First-principles data

compound; symmetry; case; lab value; method; remark; result
MgCd2Zn2S5; R3m; -; -; WC; -; directional harmonic mean hole mass ⟨1/m_h*⟩⁻¹ 0.452 m0
orthorhombic H₂SeO₄; P2₁2₁2₁; +1% [010] uniaxial strain; -; rev-vdW-DF2; doubtful; directional harmonic mean hole mass ⟨1/m_h*⟩⁻¹ 4.838 m0
tetragonal W₃MoO₁₂; P4; -; -; PBE; doubtful; directional harmonic mean hole mass ⟨1/m_h*⟩⁻¹ 1.587 m0
CaI2; -; sheet; -; rSCAN; -; directional harmonic mean hole mass ⟨1/m_h*⟩⁻¹ 0.609 m0
TiO2-II; Pbcn; -3% uniaxial strain along [010]; unstrained TiO2 (anatase, I41/amd): hole mass 0.8 m_e (298 K); PBE; -; "directional harmonic mean hole mass ⟨1/m_h*⟩⁻¹ 1.786 m0; ΔE vs. the undeformed cell 6.359 meV atom⁻¹; longitudinal stress in uniaxial tension (+) or compression (−) -6.325 GPa"
tetragonal SrCaTiSnO₆; P4mm; -; -; PBEsol; doubtful; directional harmonic mean hole mass ⟨1/m_h*⟩⁻¹ 1.226 m0
BaSr3F8; R-3m; -; -; PBEsol; doubtful; directional harmonic mean hole mass ⟨1/m_h*⟩⁻¹ 2.857 m0
tetragonal Rb₄PtNiH₄; P4/mmm; -; -; PBE; doubtful: the gap is so narrow that the bands may be inverted; directional harmonic mean hole mass ⟨1/m_h*⟩⁻¹ 3.400 m0
monoclinic Ge₃Si₃N₈; Pm; -; -; mBJ; doubtful; directional harmonic mean hole mass ⟨1/m_h*⟩⁻¹ 1.899 m0
monoclinic La₂YAlO₆; C2/m; -; -; PBEsol; -; directional harmonic mean hole mass ⟨1/m_h*⟩⁻¹ 1.341 m0
rhombohedral perovskite KNbO₃; -; -; -; r2SCAN; doubtful; directional harmonic mean hole mass ⟨1/m_h*⟩⁻¹ 1.672 m0
4H-SiC; -; -0.5% isotropic strain within the (101̄0) plane; unstrained SiC (4H, P63mc): hole mass 1 m_e (300 K); PBEsol; -; "directional harmonic mean hole mass ⟨1/m_h*⟩⁻¹ 0.626 m0; ΔE vs. the undeformed cell 1.132 meV atom⁻¹; mean in-plane stress (negative in compression) -2.789 GPa"
vacancy-ordered double perovskite Cs₂SnI₆; -; -0.75% [111] uniaxial strain; -; PBE; doubtful: the gap is so narrow that the bands may be inverted; directional harmonic mean hole mass ⟨1/m_h*⟩⁻¹ 0.993 m0
CdI2; -; sheet, +3% biaxial strain in its plane; -; PBEsol; -; "directional harmonic mean hole mass ⟨1/m_h*⟩⁻¹ 0.633 m0; ΔE vs. the undeformed cell 9.638 meV atom⁻¹; avg. in-plane σ_2D (tension > 0) 0.955 N/m"
hexagonal Ga₆N₅P; P6̄m2; -; -; PBE+D3; doubtful: the gap is so narrow that the bands may be inverted; directional harmonic mean hole mass ⟨1/m_h*⟩⁻¹ 0.308 m0
orthorhombic Li₂TaNbO₆; Amm2; +3% isotropic strain within the (100) plane; -; PBE; doubtful; directional harmonic mean hole mass ⟨1/m_h*⟩⁻¹ 3.810 m0
monoclinic HfO₂; P2₁/c; under biaxial strain of +4.5% in the (001) plane, other dimensions fixed; -; vdW-DF-cx; -; directional harmonic mean hole mass ⟨1/m_h*⟩⁻¹ 2.250 m0
rhombohedral HfSi₅N₈; R3̄m; -; -; GFN1-xTB (tight binding); -; "directional harmonic mean hole mass ⟨1/m_h*⟩⁻¹ 1.017 m0; shear modulus (VRH average) 153.5 GPa; VRH-averaged elastic modulus E 374.6 GPa; elastic stiffness coefficient c11 435.3 GPa; elastic stiffness coefficient c12 94.63 GPa"
rhombohedral Cd₄S₃Se; R3m; -; -; MS2; -; directional harmonic mean hole mass ⟨1/m_h*⟩⁻¹ 0.354 m0
monoclinic YScAlInN₄; Cm; +2.4% [001] uniaxial strain; -; r2SCAN; doubtful; directional harmonic mean hole mass ⟨1/m_h*⟩⁻¹ 0.584 m0
orthorhombic CaBaHf₂O₆; Amm2; same cell size and shape as CaPbHf₂O₆; -; PBE; doubtful; directional harmonic mean hole mass ⟨1/m_h*⟩⁻¹ 1.391 m0
h-BN; -; +1.5% [11̄00] uniaxial strain; -; r2SCAN+rVV10; doubtful; directional harmonic mean hole mass ⟨1/m_h*⟩⁻¹ 1.084 m0
trigonal InGa₂B₃N₆; P3m1; -; -; PBE; -; directional harmonic mean hole mass ⟨1/m_h*⟩⁻¹ 0.974 m0
tetragonal Cs₂AgBiIBr₅; I4mm; external pressure of 2 GPa; -; PBE; -; directional harmonic mean hole mass ⟨1/m_h*⟩⁻¹ 0.332 m0